DFT results

compound; case; theory; remark; result
aqueous cleavage of the Si-H bond of Si(OSiH3)2(SiH3)-H (a cluster model of silicon's native oxide) by water; model with 3 extra explicit waters, reacting associatively in pure water; ωB97M-V/SMD//B3LYP-D4; this method missed its lab check; "in vacuo electronic energy contribution to the free energy of activation at 25 °C 81.8 kJ/mol; implicit solvation term in ΔG‡ (25 °C) -37.2 kJ/mol; zero-point correction to the Gibbs free energy barrier at 25 °C -2.1 kJ/mol; thermal enthalpy term in the activation free energy at 25 °C -4.9 kJ/mol; -TΔS term in the Gibbs free energy barrier at 25 °C 58.1 kJ/mol"
B substituting for Al at the 180° domain wall on (21-30) in wurtzite AlN; kinked IDB*, kink spacing 2½ cells, migrating by kink motion, charge state 0, one defect per 82 Å² of wall; HSE06 on r2SCAN+rVV10 geometries; not checked against measurements; "defect–wall interaction energy, with attraction counted as positive 0.223 eV; energy difference between the two domains (absolute value) 0.000 eV"
antipolar orthorhombic ZrO2 (space group Pbca) in which aluminum and titanium substitute for 12.5% and 6.25% of the cations, respectively, and 3.12% of the oxygen sites are left empty to compensate; zero stress, one Zr26Al4Ti2O62 special quasirandom structure (SQS); PBEsol; not checked against measurements; energy difference from the polar Pca2_1 phase, E − E(Pca2_1) 12.7 meV per formula unit
F⁻ attack on a Si(CH2SiH3)(OH)2-NHSiH3 cluster representing SiCN with Si–N bond rupture in aqueous medium; associative pathway, 3 additional explicit waters, etchant concentration 1 mol/L; PBE0-D3(BJ)/SMD//B3LYP-D4; "this method missed its lab check; ωB97M-V's Si-N barriers are far below those from measured etch rates"; "free energy of activation ΔG_act (25 °C, max. rise from reactants or any prior minimum) 77.0 kJ/mol; log10 k (Eyring, per bond, k in s⁻¹, 25 °C, 1 M etchant) -0.7"